Computed values

Compound & Symmetry & System & Method & Remark & Relative formation energy of Ag (most stable site = 0) under extreme Ti-rich conditions, at which a native defect forms at no energy cost [eV] & Relative formation energy of Ag (most stable site = 0) under extreme Si-rich conditions, at which a native defect forms at no energy cost [eV] & Formation energy relative to the most stable Ag site, at the midpoint of the chemical potential range [eV] \\
\hline
titanium disilicide (TiSi₂) & Fddd & Ag(Si), with a the shortest axis and c the longest & DFT (PBEsol) & not checked against measurements & 0.00 & 3.31 & 0.66 \\